DFT results

| Compound | Space group | System | Theory | Remark | Result |
|---|---|---|---|---|---|
| Ta2Ti3WMo10 | Pmmm, no. 47 | - | MACE-MPA-0 (machine-learned potential) | - | heat of formation -0.13 eV atom⁻¹ |
| CrPd14Te | P4/mmm, no. 123 | neutral V_Pd defect (site 1 of 5), 32-atom cell, from the pure elements | PBEsol | - | energy of formation 1.52 eV |
| tungsten digermanide | I4/mmm, no. 139 | Hf_W defect, 1 in 9 | r2SCAN | - | substitution energy E_sub -1.16 eV |
| Ti2InN | P63/mmc | As substituting for In, 25% As | HSE06 | - | D(E) averaged from about 0.4 eV below to about 0.4 eV above EF 0.385 states/eV per atom |
| Ca2La4As3N2 | I4/mmm, no. 139 | neutral As_N defect, 33-atom cell, from the pure elements | PET-OMAD-S (machine-learned potential) | - | energy of formation 2.54 eV |
| BaPb3(0001) surface | R-3m, no. 166 | 5.7 Å film | optB88-vdW | - | D(E) averaged from about 0.2 eV below to about 0.2 eV above EF 0.521 states/eV per atom |
| Sc5SbTe4 | I4/m | (001) surface, 8.7 Å film | TASK | - | electron work function 2.65 eV |
| Bi2STeCl2 | P3m1 | Sb substituting for Te, 25% Sb | PBEsol+D3(BJ) | doubtful: the moment doesn't fit the electron count, so bands are partly filled on this k-mesh | total spin moment per cell 0.555 μB; maximum local spin moment 0.103 μB |
| Pt2Cu | - | (0001)-cut slab, about 13 Å thick, with Pd for the outermost Pt | HSE06 | - | electron work function 5.24 eV |
| CrRh2 | Cmcm, no. 63 | - | r2SCAN+rVV10 | - | average volume per atom 12.8 Å^3/atom |
| Cu3AsS4 | P-43m, no. 215 | Au_As defect, 1 in 4 | OFR2 | doubtful: it includes the strain energy of another functional's geometry | substitution energy E_sub 0.62 eV |
| Ba2Sr2Ga12AlIn3 | I4mm | - | r2SCAN | - | crystal density 5.884 g/cm³; average nearest-neighbor distance 2.822 Å; a-axis lattice constant 6.507 Å; unit-cell edge length c 22.11 Å; avg. distance from Al to its 5 NNs 2.620 Å; avg. distance from In to its 5 NNs 2.775 Å |